First-principles data

- ordered Sc$_{0.8}$Ga$_{0.2}$N [Immm]: hybrid DFT (HSE06) volume 10.9 A^3/atom